PET-OMat-S (machine-learned potential) run on YRu3Ni2 intermetallic (P6/mmm) finished: elastic stiffness coefficient c44 = 74.71 GPa, ν_VRH = 0.330, longitudinal sound velocity vl (polycrystalline) = 5.545 km/s, transverse wave speed cT in a polycrystalline solid = 2.795 km/s, Debye characteristic temperature from elastic data = 373.8 K
SOGGA run on hafnium titanium chromium carbide (HfTi2CrC4) (C2/m) finished: net spin moment = 0.17 μB per atom
WC run on barium lanthanum yttrium oxide (Ba3La3YO9) (R3) (remark: doubtful: it includes the strain energy of another functional's geometry) finished: formation enthalpy = -3.32 eV/atom
DFT (r2SCAN) run on cesium iridium fluoride (CsIrF6) (R-3m) (remark: doubtful: the average over energy may be far from the value at the Fermi level itself, and can even change the other way) finished: density of electronic states g(E) within roughly 0.2 eV on either side of the Fermi level = 0.981 states/eV per atom
DFT (r2SCAN) run on Sr4Pd2Au (R-3m), R-3m order with 50% unlike pairs finished: volumetric mass density = 5.956 g/cm³, mean nearest-neighbour (NN) spacing = 3.204 angstrom, a-axis length = 5.295 angstrom, c = 52.38 angstrom
hybrid DFT (HSE06) run on sodium copper tin chloride (Na2CuSnCl6) (R3), at 0.5 GPa finished: calculated band gap Eg = 0.00 eV
WC run on CdGeZn2O4 (P2/m) finished: me* = 0.48 m0
BEEF-vdW run on IrAsO4 (C2/c) finished: formation enthalpy = -0.85 eV/atom